| crystal | space group | case | functional | maximum n-type power factor (direction-averaged, from a model fitted to full matrix elements) [μW/(cm K²)] |
|---|---|---|---|---|
| Ag2Cu2TiS4 | I-42m | carriers: both | a model fitted to full electron-phonon transport (PBEsol, on bands fitted to HSE06's) | 4.5 |
| CdSc2Se4 | Fd-3m | - | a model fitted to full electron-phonon transport (PBEsol, on bands fitted to HSE06's) | 3.9 |